| Formula | Space group | Case | Theory | Remark | Result | measured |
|---|---|---|---|---|---|---|
| Mo2Mn2Fe2Si5 | Ibam | - | r²SCAN | - | net magnetic moment 0.0 μB per atom | - |
| V(AsO3)(O2) | Cc | - | r2SCANh | - | formation energy -1.5 eV per atom | - |
| tin(II) oxide | Pbca | - | HSE | - | computed band gap 2.2 eV | SnO (P4/nmm): band gap = 0.7 eV (indirect, approximate) |
| V2WO7 | P21 | - | r2SCAN+U+rVV10 | the magnetic order is undecided | largest atomic moment 0.79 μB; magnetisation 0.06 T; lead of parallel spins over the best other order -1 meV per magnetic atom | - |
| V3MnCo4 | Im-3m | (321) surface plane | r2SCAN+rVV10 | - | surface energy 3.2 J/m² | - |
| YbSiN2 | P21/c | - | HSE | - | computed least direct gap 2.77 eV | - |
| CaFe2O4-type strontium samarium oxide | - | - | r2SCANh | - | formation energy -3.5 eV per atom | - |
| LiZn2ScS4 | Pmn21 | - | r2SCAN+rVV10 | - | volume 21 Å³ per atom | - |
| Mo9Ge | P4/n | - | r²SCAN | - | formation energy 0.0 eV per atom | - |
| Zr2TiN | Immm | - | r²SCAN | - | net magnetic moment 0.0 μB per atom | - |
| InAl2TiO6 | P1 | - | r2SCAN+U | - | computed least direct gap 1.51 eV | - |
| Ra2Fe3O6(O2) | I-42m | - | HSE | - | volume 19 Å³ per atom | - |
| Na3Cd4SbS8 | P-43m | - | r2SCAN+rVV10 | - | formation energy -0.6 eV per atom | - |
| MnOCl | P21/m | - | r2SCAN+rVV10 | - | density 3.59 g/cm³; energy above competing phases 57 meV/atom; cohesive energy 4.36 eV/atom | - |
| SrFe4O7 | P-31c | - | r2SCAN+U | - | largest atomic moment 3.95 μB; magnetisation 0.00 T; lead of parallel spins over the best other order -283 meV per magnetic atom | - |
| ZnSc2CrO6 | P-1 | - | r2SCAN+U | - | largest atomic moment 1.71 μB; magnetisation 0.21 T; lead of parallel spins over the best other order 3 meV per magnetic atom | - |
| scheelite lutetium vanadate | - | (001) surface plane | r²SCAN | - | ionization potential 7.7 eV | - |
| Ag2CdO4 | I41/a | - | r²SCAN | - | density 7.52 g/cm³; energy above competing phases -17 meV/atom; cohesive energy 3.05 eV/atom | - |
| titanite-type MnSi2O5 | - | - | r2SCAN+U | - | largest atomic moment 4.19 μB; magnetisation 0.00 T; lead of parallel spins over the best other order -3 meV per magnetic atom | - |
| Ba4Mn2ScSbO10F | I41md | - | HSE | - | mean altermagnetic splitting in HSE06 0.318 eV | - |
| Ta4Mn5CoAl2 | Amm2 | (113) surface plane | r²SCAN | - | surface energy 2.6 J/m² | - |
| cubic sodium tetraselenophosphate | - | - | r²SCAN | - | net magnetic moment 0.0 μB per atom | - |
| Mo3Fe | Pm-3n | (310) surface plane | GGA-PBEsol | - | surface energy 3.3 J/m² | - |
| Mn2WO5 | P-1 | - | r2SCAN+U | - | largest atomic moment 4.14 μB; magnetisation 0.00 T; lead of parallel spins over the best other order -29 meV per magnetic atom | - |